Computed values

## HfCd<sub>3</sub>Ag<sub>8</sub>Ge<sub>4</sub>Te<sub>12</sub>Se<sub>4</sub> in #8
r2SCAN+rVV10 results
heat of formation: -0.2 eV atom⁻¹